## beta-Ga2O3 (C2/m), N on O's site next to N on O's site, charge 0, on the O site with 3 Ga at 1.84 to 1.94 Å, atom: O with 4 Ga at 1.87 to 2.10 Å, 2.7 Å from the defect
r2SCAN results
Bader charge of O (ground state): -1.31 e
change in the Bader charge of O (from the perfect crystal): 0.00 e

## gas-phase dissociative ionization e⁻ + As(NMe2) → As⁺ + NMe2 + 2 e⁻
B2GP-PLYP-D3(BJ)//ωB97X-D3(BJ) results
remark: not checked against measurements; a ground state's spin is unsure; an atom's spin-orbit lowering may be too small
thermochemical threshold energy at 0 K: 11.90 eV

## polar Pca2₁ phase of Hf0.5Zr0.5O2 with 6.25 cat.% Ti, ε_biax = -1%, (001) film, one Hf15Zr15Ti2O64 SQS, monodomain, axes: 1 long, 3 along P (P = 0 in fluorite)
r²SCAN+rVV10 results
clamped-ion piezoelectric constant e33: 0.67 C/m²
internal-strain part of the piezoelectric constant e33: -1.97 C/m²
clamped-ion elastic constant C33: 447 GPa

## amorphous indium-zinc oxide (1:3 In:Zn), O atom (bonded to 1 In and 3 Zn at 1.94 to 2.24 Å), sample 3, generated by quenching, no defect introduced
r2SCAN results
remark: such values missed their lab check; a learned potential made the glass
quadrupole coupling C_Q of ¹⁷O: -1.67 MHz
field-gradient asymmetry η: 0.21

## electron-induced dipolar dissociation of gaseous BCl2(OH) into BCl2⁺ and OH⁻
CCSD(T)//ωB97X-D3(BJ) results
remark: not checked against measurements
thermochemical threshold energy at 0 K: 11.86 eV

## amorphous indium-zinc oxide (1:2 In:Zn), Zn atom (bonded to 4 O; 2.55 Å from the defect) at interstitial H (charge +1; as a hydroxyl; nearest metals Zn at 2.4 Å, Zn at 2.6 Å, Zn at 2.6 Å, In at 2.7 Å and In at 2.8 Å)
r2SCAN results
remark: not checked against measurements; a learned potential made the glass; without the cell's charged background, about 0.2 eV higher per unit of positive charge; with the core hole its sign may differ
initial-state Zn 1s binding-energy shift (relative to its element's mean in the defect-free film): -0.01 eV
initial-state Zn 1s binding-energy shift (relative to the same atom without the defect): 0.19 eV

## amorphous phase of LaAlO3, reaction La-O + NH3 → La-NH2 + H-O of one molecule with one La-O bond, for cleavage of one typical La–O bond of length 2.59 Å, La center bound to 7 O, departing O bound to 1 Al and 3 La, angles at O of 92°, 99° and 102° to the bond
PBE0-D3(BJ) on r²SCAN+rVV10 geometries results
remark: not checked against measurements; a learned potential made the glass; other bonds change too; the search is unsure in glasses with a metal
energy of the molecule beside the bond before it reacts (relative to the free gas and the empty glass): 0.08 eV

## Al_Hf–V_O pair at the 180° (010) DW in polar o-phase HfO2 (Pca2_1), opposite sign of tetragonal distortion in the two domains, no polar-layer offset, local Pbca structure, defect of charge +1 at fractional coordinates (0, 0, 0) and (0.25, -0.25, 0.25) of the paraelectric parent, 3-coordinated oxygen site, wall area 53 Å² per defect
r²SCAN+rVV10 results
remark: not checked against measurements; uncorrected for its images' field, which can attract the wall
binding energy to the wall (positive if they attract): -0.003 eV
size of its energy difference between the two domains: 0.330 eV

## monoclinic HfO2 (P21/c), Cr on Hf's site, in its lowest form at each charge
r2SCAN results
remark: the supercell may bias an open shell's anisotropy; not checked against measurements
lowest principal value of the elastic dipole (positive if it expands the crystal) (charge -1, Fermi level at the valence band top): -10.0 eV
middle principal value of the elastic dipole (positive if it expands the crystal) (charge -1, Fermi level at the valence band top): -2.2 eV
highest principal value of the elastic dipole (positive if it expands the crystal) (charge -1, Fermi level at the valence band top): 1.7 eV

## gaseous GaF(OH), name: fluoro(hydroxo)gallium
r²SCAN-D4//ωB97X-D3(BJ) results
remark: not checked against measurements
vertical ionization energy: 9.66 eV
adiabatic ionization energy: 8.61 eV
vertical electron affinity: 1.85 eV
adiabatic electron affinity: 2.36 eV
anion vertical detachment energy: 2.81 eV

## Si(100)-(2×1):Cl with one Cl per dimer atom, reaction BCl3 → BCl2* + Cl* (opening one of the surface's Si-Si bonds), lateral cell area: 1.18 nm²
r²SCAN+rVV10 results
remark: not checked against measurements
reaction energy (from the separated reactants to the adsorbed products): 1.70 eV

## AlN (wurtzite), Zn content 12.5% and Zr content 12.5% of cation sites, zero stress, one Al36Zn6Zr6N48 special quasirandom structure (SQS)
r2SCAN results
remark: the same calculation in r2SCAN+rVV10 missed its lab check
electromechanical coupling kt²: 11.3 %

## gaseous B(NMe3), name: (trimethylamine)boron
ωB97M-V//ωB97X-D3(BJ) results
B 2p share of the orbital emptied by vertical ionization: 90 %
share of the orbital emptied by vertical ionization that lies outside the free atoms' occupied shells: 5 %
root-mean-square radius of the orbital emptied by vertical ionization: 1.6 Å

## clean Ge(001)-(2×1) surface with Si as the topmost atomic layer, reaction Ge2H6(g) → GeH3* + GeH3* (dissociative adsorption; the two halves go to facing atoms of two dimer rows) at whichever two nearby dimer atoms give the lowest path (bare Si and bare Si), 2.56 nm² slab cell
r²SCAN+rVV10 results
remark: a state with two lone dangling bonds may have a lower, spin-polarized form
length of the new Ge-Si bond in the product (shorter of two): 2.38 Å
length of the new Ge-Si bond in the product (longer of two): 2.38 Å

## antipolar Pbca-Hf0.5Zr0.5O2 with 6.25% of the host cations replaced by cerium, εxx = εyy = +1% referred to the polar phase's (001) plane, this phase's own lowest-energy orientation, one SQS realization, Hf15Zr15Ce2O64
r²SCAN+rVV10 results
effective coordination number of Ce: 6.8
mean bond length of Ce: 2.269 Å
effective coordination number of Hf: 6.8
mean bond length of Hf: 2.145 Å
effective coordination number of Zr: 6.8
mean bond length of Zr: 2.157 Å

## loss of one H atom from adsorbed CH3NCHO to the Cu(111) surface, leaving CH3NCO* and H*
harmonic transition-state theory on RPBE//rev-vdW-DF2 results
log10 of the forward rate constant in s⁻¹ (200 °C): 0.0
log10 of the forward rate constant in s⁻¹ (300 °C): 2.4
log10 of the forward rate constant in s⁻¹ (400 °C): 4.0
log10 of the backward rate constant in s⁻¹ (300 °C, per site at unit coverages): 8.9

## rearranged form of amorphous Si3N4 with F and NH, after replacing 2.6 N per nm² by 3 F each, lateral cell area of 1.16 nm²
HSE06//r²SCAN+rVV10 results
remark: a rebuilt layer, which a real surface needn't reach; one patch of a glass that a learned potential made
highest occupied level of the slab's upper half (relative to vacuum): -7.98 eV
lowest unoccupied level of the slab's upper half (relative to vacuum): -1.78 eV

## Pt(CH3)2(CO)2* → Pt(CH3)2(CO)* + CO* step on the Si-terminated PtSi(011) surface, indexed with b < a < c
r²SCAN+rVV10//rev-vdW-DF2 results
remark: the same calculation in rev-vdW-DF2 missed its lab check; it probably has a faster way to split
activation barrier from the adsorbed reactant: 0.40 eV
energy of the transition state relative to the gas-phase reactant: -1.23 eV

## RuO4 adsorbed on bare TiN(100), coverage 0.86 per nm², intact
rev-vdW-DF2 results
remark: the same calculation in r2SCAN+rVV10 missed its lab check; partly dissociated, with a bond stretched by over 18%
adsorption energy (negative if bound): -7.29 eV

## the reaction SiF2CH3* → CH3* + SiF2* on Ni/Si-terminated NiSi(111)
RPBE//rev-vdW-DF2 results
remark: a stray imaginary mode, so a lower structure may lie near
activation barrier from the adsorbed reactant: 1.07 eV

## single gas-phase pair of neutral B and Os atoms, spin-polarized (unrestricted), lowest state found
scalar-relativistic MP2 results
remark: unlike r2SCAN's
net number of unpaired spins (1.5 Å apart): 1

## Ta(NMe2)5 adsorbed on bare C54-TiSi2(001), coverage 0.64 per nm², reacted: split into TaC8H24N4 (on Si and Ti) and C2H6N (on Ti), 1 Ta-N bond opened
rev-vdW-DF2 results
remark: not checked against measurements; the thin slab distorts; the surface is metastable, as it has a lower form; other products may be lower
reactive adsorption energy from the gas (negative if exothermic): -3.47 eV

## wurtzite ZnO (P63mc), Si on Zn's site next to a vacancy of Zn, charge +1, spin 1/2, about C1 symmetry, nucleus: Zn with 4 O at 1.97 to 1.98 Å, 3.56 Å from the atom with the most spin
PBEsol on HSE06 geometries results
net spin on the atom (in its Voronoi cell): 0.003 electrons

## gaseous CH3N(CH3)CHCH2, 10 Pa partial pressure, N2 buffer gas at 100 Pa
unimolecular rate theory on CCSD(T)//PBE0-D3(BJ) results
remark: the same calculation in ωB97M-V missed its lab check on main-group rates; faster routes may be missing
log10 of an upper bound on the total one-step unimolecular decomposition rate in s⁻¹ (100 °C): -21.2
log10 of an upper bound on the total one-step unimolecular decomposition rate in s⁻¹ (200 °C): -12.8
log10 of an upper bound on the total one-step unimolecular decomposition rate in s⁻¹ (300 °C): -7.3
log10 of an upper bound on the total one-step unimolecular decomposition rate in s⁻¹ (400 °C): -3.4
temperature at which an upper bound on the total one-step unimolecular decomposition rate reaches 0.01 s⁻¹: 445 °C